[r2SCAN+U] Cs2CuFe3F12 [P-1]: volume = 15.9 A^3/atom